DFT results

L11 CuNi in R-3m | LAK | DOS near E_F (about ±0.2 eV): 0.785 states/eV per atom | average v_F: 3.760 10⁵ m/s
IrTiO4 in Cmmm | PBEsol | DOS near E_F (about ±0.2 eV): 0.371 states/eV per atom
ordered Ta0.25Nb0.75C in C2/m, at 1.5 gigapascals | r2SCAN | DOS near E_F (about ±0.2 eV): 0.346 states/eV per atom
InAu2La in Fm-3m, using the TbAu2In cell parameters | LDA | DOS near E_F (about ±0.2 eV): 0.431 states/eV per atom | average v_F: 7.599 10⁵ m/s
Zn3FeC4 in Immm | PBE | DOS near E_F (about ±0.2 eV): 0.296 states/eV per atom
NiAs-type NbS in P6_3/mmc, +1% (0001) biaxial strain | PBEsol | DOS near E_F (about ±0.2 eV): 0.653 states/eV per atom | average v_F: 5.210 10⁵ m/s | E_strained − E_unstrained: 2.573 meV per atom | ⟨σ_∥⟩ (tension positive): 2.857 GPa
L11 CoPt in R-3m, -4.5% uniaxial strain along [0001] | revTPSS | DOS near E_F (about ±0.2 eV): 1.019 states/eV per atom | average v_F: 3.824 10⁵ m/s | spin polarization ratio near the Fermi energy: -66.79 % | maximum atom-resolved spin moment: 1.858 Bohr magnetons [experiment: unstrained CoPt (CuAuI type, P4/mmm): ordered moment 1.6 μB (for Co, atomically ordered)]
Mo3V3Ta2 in Pmm2 | LDA | DOS near E_F (about ±0.2 eV): 1.043 states/eV per atom
face-centered tetragonal In, +1.2% (001) biaxial strain | PW91 | DOS near E_F (about ±0.2 eV): 0.470 states/eV per atom | average v_F: 14.12 10⁵ m/s
NbPtS4 in P2/m, at 0.5 GPa | PBE+D3(BJ) | DOS near E_F (about ±0.2 eV): 0.621 states/eV per atom
AlCuCo in P3m1 | PBE | DOS near E_F (about ±0.2 eV): 0.827 states/eV per atom | average v_F: 2.603 10⁵ m/s | spin polarization ratio near the Fermi energy: -47.65 % | maximum atom-resolved spin moment: 1.049 Bohr magnetons
HfZr2CN2 in P3m1, -1% biaxial strain in the (11-20) plane | PBE | DOS near E_F (about ±0.2 eV): 0.292 states/eV per atom | E_strained − E_unstrained: 4.093 meV per atom | ⟨σ_∥⟩ (tension positive): -5.287 GPa
Pb2Pd in I4/mcm, -1% (001) biaxial strain | LDA | DOS near E_F (about ±0.2 eV): 0.508 states/eV per atom
CrHfCN in P3m1, using the HfMoCN cell parameters | rSCAN (remark: doubtful) | DOS near E_F (about ±0.2 eV): 0.471 states/eV per atom | average v_F: 2.874 10⁵ m/s
SnCuO2 in I4mm | r2SCAN | DOS near E_F (about ±0.2 eV): 0.537 states/eV per atom | average v_F: 3.124 10⁵ m/s
RuSrO3 in I4/mcm | SCAN | DOS near E_F (about ±0.2 eV): 0.242 states/eV per atom | spin polarization ratio near the Fermi energy: -97.01 % | maximum atom-resolved spin moment: 1.413 Bohr magnetons [experiment: RuSrO3 (perovskite, Pnma): ordered moment 1.4 μB (for Ru, neutron diffraction)]
Cs4GaVAs4 in I222 | PBEsol | DOS near E_F (about ±0.2 eV): 0.222 states/eV per atom | maximum atom-resolved spin moment: 0.108 Bohr magnetons
Co2VGe in Fm-3m, using the VCo2Si cell parameters | LDA | DOS near E_F (about ±0.2 eV): 1.331 states/eV per atom | average v_F: 1.630 10⁵ m/s | spin polarization ratio near the Fermi energy: -12.44 % | maximum atom-resolved spin moment: 0.765 Bohr magnetons
PdCaH3 in Pm-3m, using the CaNiH3 cell parameters | LDA (remark: doubtful) | DOS near E_F (about ±0.2 eV): 0.129 states/eV per atom
HfZrNbN3 in Imm2 | PBEsol | DOS near E_F (about ±0.2 eV): 0.317 states/eV per atom
SnPdSb2 in R3m, shear strain of +1.5% between the [11-20] and [1-100] directions | PBE | DOS near E_F (about ±0.2 eV): 0.403 states/eV per atom | average v_F: 7.063 10⁵ m/s | E_strained − E_unstrained: 0.217 meV per atom | shear stress τ: 0.149 GPa
hexagonal WC in P-6m2, +0.5% (0001) biaxial strain | PBEsol | DOS near E_F (about ±0.2 eV): 0.149 states/eV per atom | E_strained − E_unstrained: 1.259 meV per atom | ⟨σ_∥⟩ (tension positive): 4.476 GPa
ordered Hf0.25Zr0.25Ti0.5N in Cmmm, +3% (001) biaxial strain | r2SCAN | DOS near E_F (about ±0.2 eV): 0.453 states/eV per atom | E_strained − E_unstrained: 31.94 meV per atom | ⟨σ_∥⟩ (tension positive): 15.32 GPa
ZrWC2 in R-3m | LDA | DOS near E_F (about ±0.2 eV): 0.290 states/eV per atom | average v_F: 5.855 10⁵ m/s